[r2SCAN+rVV10] Ti2AlC(0001) with a Mn2Au(110) overlayer: minimum interfacial distance = 2.57 Å